Simulation summary

* hexagonal ZrRuGa in P6̄2m: PBEsol+DMFT largest persistent d-electron local moment in the paramagnet 0.076 Bohr magnetons, highest instantaneous on-site magnetic moment of the d electrons 1.496 Bohr magnetons, quasiparticle mass enhancement 1.053